Simulation summary

crystal; case; functional; remark; coverage-induced shift of the transition-state energy from its clean-surface value, both relative to the gas phase [eV]
dissociation step N2H4(ad) → 2 NH2(ad) on Mo(110) initially covered with 2.3 × 10¹⁴ acac per cm²; 1.75 nm² cell, acac: acetylacetonate; r2SCAN+rVV10//rev-vdW-DF2; "the same calculation in rev-vdW-DF2 missed its lab check on clean surfaces' barriers; the layer has a lower arrangement that the search missed; the clean surface's cell may differ in width"; 0.16
CH3CH2I(ads) → CH3CHI(ads) + H(ads) on Ru(0001) with 1.3 nm⁻² of preadsorbed 1,5-cyclooctadiene; 1.59 nm² cell, cod: 1,5-cyclooctadiene; RPBE//rev-vdW-DF2; "a lower path, on which other bonds change too, may exist; a reactant or product has no intact minimum; the clean surface's cell may differ in width; the clean surface's value is doubtful; further bonds break past the saddle"; 0.81
reaction Rh(MeCp)(chd)* → Rh(MeCp)* + chd* on Rh(111) precovered with 5.7 NH per nm²; 1.57 nm² cell, chd: 1,3-cyclohexadiene; r2SCAN+rVV10//rev-vdW-DF2; "the same calculation in rev-vdW-DF2 missed its lab check on clean surfaces' barriers; DFT didn't follow the whole path; the slab's lower magnetic state isn't used; it binds differently on the clean surface; the clean surface's value is doubtful"; 1.16
the reaction N2H4* → 2 NH2* on Ir(211) precovered with 1.6 (EtCp) per nm²; 1.82 nm² cell; optB88-vdW//rev-vdW-DF2; "the same calculation in rev-vdW-DF2 missed its lab check on clean surfaces' barriers; the clean surface's cell may differ in width"; 0.41